Computed values

Formula & Symmetry & Case & Method & Remark & Result \\
\hline
In3GaO6 & R3 & - & HSE06 & - & calculated band gap 3.08 eV \\
Cd₃I₂ (cadmium iodide) & Fddd, orthorhombic & - & HSE06 & - & calculated least direct gap 1.63 eV \\
intermetallic BaPt₂Al & Pmmn, orthorhombic & - & r2SCAN & - & root-mean-square Fermi velocity 6.95 10⁵ m/s; plasma frequency along a 5.08 eV; plasma frequency along b 5.31 eV; plasma frequency along c 1.61 eV \\
Li₂CdTiO₄ (lithium cadmium titanium oxide) & P2/c, monoclinic & - & HSEsol & - & calculated band gap 4.55 eV \\
HgBeSe₂ (mercury beryllium selenide) & I4̄2d, tetragonal & temperature: 300, bands: hse06, carriers: electrons, doping: 19 & r²SCAN's bands fitted to HSE06's (with spin-orbit coupling) & - & band gap of the bands used, in HSE06 with spin-orbit coupling 1.79 eV \\
Ce₅Nb₂O₁₂ (cerium niobium oxide) & C2/m, monoclinic & (112̄) surface plane & r2SCAN & - & surface energy 0.90 J/m² \\
Mn6FeCo5 & Immm & - & r2SCAN & - & volume 11.8 Å³ per atom \\
CdV2O6 & Pbcn & - & HSE06 & - & calculated band gap 3.70 eV \\
Th₂SeI₂ & R3̄m, rhombohedral & - & r²SCAN+D4 & - & bulk modulus 26 GPa \\
Ti₅Sn₃O (titanium tin oxide) & P6₃/mcm, hexagonal & (0001) surface plane & r2SCAN & - & work function 3.41 eV \\
monoclinic NbTe2 & C2/m & - & r²SCAN+rVV10 & - & formation energy -0.55 eV per atom \\
beta-NaFeO2-type cadmium germanium nitride & - & (110) surface plane & r2SCAN & - & surface energy 1.53 J/m² \\
intermetallic Ti₂Mn₄Al₃ & P3̄m1, trigonal & - & r2SCAN & - & formation energy -0.31 eV per atom \\
SrZnMoF₇ (strontium zinc molybdenum fluoride) & P2₁/c, monoclinic & - & r2SCAN & - & shear modulus 15 GPa; Young's modulus 41 GPa \\
Y5BiP4 & I4/m & temperature: 300 & r²SCAN+rVV10 & without scattering by electrons; metallic, and in good metals electrons carry most of the heat; the lattice part leaves out scattering by electrons, so may be too high & lattice thermal conductivity in its best direction at 300 K by the Boltzmann equation in r2SCAN 10.82 W/(m K); mean lattice thermal conductivity with one isotope of each element at 300 K by the Boltzmann equation in r2SCAN 7.81 W/(m K); lattice thermal conductivity along a at 300 K by the Boltzmann equation in r2SCAN 6.30 W/(m K); lattice thermal conductivity along b at 300 K by the Boltzmann equation in r2SCAN 6.30 W/(m K); lattice thermal conductivity along c at 300 K by the Boltzmann equation in r2SCAN 10.82 W/(m K) \\
orthorhombic indium(II) sulfide & - & temperature: 300 & Boltzmann equation in PBEsol & - & mean lattice thermal conductivity at 300 K by the Boltzmann equation in PBEsol 4.36 W/(m K); lattice thermal conductivity in its worst direction at 300 K by the Boltzmann equation in PBEsol 2.50 W/(m K); ratio of the best direction's lattice thermal conductivity to the worst's at 300 K by the Boltzmann equation in PBEsol 2.55; mean width of the phonons, as a share of their frequency, at 300 K by the Boltzmann equation in PBEsol 2.22 %; share of the lattice thermal conductivity that is tunnelling between modes at 300 K by the Boltzmann equation in PBEsol 2.34 % \\